First-principles data

Co5Si6 in Immm, orthorhombic by r2SCAN+rVV10 -> electronic DOS in a window of about ±0.4 eV centered on the Fermi energy 0.207 states/eV per atom, spin polarisation in the vicinity of the Fermi level 20.12 %, largest local magnetic moment (spin contribution) 0.989 Bohr magnetons
ordered GeSe0.5Te0.5, ultrathin sheet, isotropic in-plane strain of -1.5% by N12-SX (remark: doubtful: it relaxed to a cell whose proportions differ from the given one's by over 8%) -> conduction band minimum below the vacuum level 3.13 eV
calcium tungsten oxide (CaWO4) in P2/c, monoclinic by mBEEF (remark: doubtful: it includes the strain energy of another functional's geometry) -> enthalpy of formation -2.83 eV atom⁻¹; vs expt.: CaWO4 (I41/a): formation enthalpy -387 kcal/mol (298 K)
Lu2ScO2 in I4/mmm, tetragonal by DFT-PBEsol -> min. optical phonon freq. at Γ (imag. as negative) 77.41 1/cm